Calculated properties

formula  space group  case  method  remark  result
F1 H1 Zn1  Pmn2_1  on the lattice of MgHF  LAK  -  hole eff. mass (directional harmonic avg.) 0.642 m0; median optical transition energy E_med 7.189 eV
Ag6 Al1 Co1  P4/mmm  +2.25% biaxial strain in the (001) plane, other dimensions held  DFT-PBEsol  -  mean nearest-neighbour distance 2.821 angstrom; shortest bond length from Al to its first coordination sphere 2.863 angstrom; longest Al–neighbour distance in the first coordination sphere 2.881 angstrom
Al3 Ga3 N2 P4  P3m1  -2.4% biaxial strain in the (11-20) plane  DFT (r2SCAN)  -  computed band gap 0.32 eV
Fe1 Mn1 Ni6  P4/mmm  -  PET-OMat-S (machine-learned potential)  without LO-TO splitting  highest-frequency Γ mode without LO–TO splitting 283 cm^-1